According to SG4, hexagonal Y5NiPb3 (P6_3/mcm) has a N(E) within ~0.4 eV of E_F of 0.744 states/eV per atom.
According to r2SCAN, a Sr-for-Hf substitution (Sr_Hf) in hexagonal Hf2S (dihafnium sulfide) (P6_3/mmc) (1 in every 16 substituted) has a N(E) within ~0.4 eV of E_F of 0.318 states/eV per atom.